Compound  Symmetry  Case  Method  Remark  Result
orthorhombic antimony selenide  Pnma  Pd-on-Sb substitution (Pd_Sb), 4c site, 5-fold coordinated by selenium, average site–Se distance 2.84 Å  DD-RSH-CAM  a charge may not be stable  lowest thermodynamically stable charge state -3 e
c-boron nitride  -  defect pair of a Mg-on-B substitution and a missing N atom (Mg_B–v_N), charge +1, spin 1/2, about C3v symmetry, nucleus: B with 4 N at 1.54 to 1.61 Å, 2.36 Å from the atom with the most spin, mean of 3 alike  r²SCAN on HSE06 geometries  -  ¹¹B nuclear quadrupole coupling eQV_zz/h 0.81 MHz; local spin population from Voronoi analysis 0.006 electrons
dissociation of Al(N(CH₃)₂)2(Me-amd)* into Al(N(CH₃)₂)2* and Me-amd* on Al/Ru-terminated RuAl(110)  -  Me-amd: N,N'-dimethylacetamidinate  r²SCAN+rVV10//rev-vdW-DF2  this method puts whole depositions too far uphill; the slab's lower magnetic state isn't used  ΔE of reaction with adsorbates at infinite separation -0.10 eV
N₂H₄* on Ir(211) at an EtCp precoverage of 1.6 nm⁻²  -  supercell area of 1.82 nm²  RPBE//rev-vdW-DF2  the same calculation in rev-vdW-DF2 missed its lab check on clean surfaces  binding energy to the surface (negative if bound) -0.73 eV
α-cristobalite SiO₂(101) slab bearing 4.9 single silanols (≡Si-OH) per square nanometer of surface  -  band of the O-H stretch of hydrogen-bonded OH bonded to Si (one mode per cell) at the reacting site before the step O-HfCl(OH)2* + H2O → O-Hf(OH)3* + HCl (earlier: HfCl4 binds at O-H and loses Cl as HCl, then H2O replaces the grafted group's Cl with OH, releasing HCl (twice)), 1.6 nm² surface cell  GGA-PBEsol  such values missed their lab check in r2SCAN+rVV10  harmonic vibrational wavenumber ν̃ 3141 1/cm
fluorinated (001) surface of monoclinic HfO₂ with a bridging F coverage of 7.6 nm⁻²  -  surface O atom (bonded to 2 Hf, and to Cl of the adsorbate; 0.2 Å below the adsorbate-free surface's top heavy atom) beside reacted ClF3 (split into ClF2 (on O) and F (on Hf)), coverage 0.95 × 10¹⁴ cm⁻²  r²SCAN on r²SCAN+rVV10 geometries  one of several forms of this termination; the surface is metastable, as it has a lower form; other products may be lower  Q_Bader of O (ground state) -1.03 e; Bader atomic charge q(O) in the core-hole final state, hole charge counted -0.67 e
tetragonal (P42/nmc) HfO2 with Sr on 3.12% of the cation sites and Ta on 6.25% of the cation sites  -  stress-free, one quasi-random Hf29Ta2SrO64 cell  r²SCAN+rVV10  not checked against measurements; the tetragonal cell is distorted, and is tetragonal only on average  shortest cell edge in the pseudocubic setting 5.086 Å; intermediate axis length of the pseudocubic unit cell 5.088 Å; longest pseudocubic axis 5.142 Å
the aqueous oxidation of the Si-H bond of SiH2(CH3)-H (a cluster model of hydrogen-rich SiC or SiCO) by H2O2  -  3 further explicit waters, etchant at 1 mol/L, one-step oxidation  ωB97M-V/C-PCM//B3LYP-D4  this method missed its lab check  largest free energy barrier at 25 °C measured from the reactants or any preceding minimum 146.5 kJ/mol; log10 of the Eyring rate constant per bond (s⁻¹) at 25 °C and 1 M etchant -12.9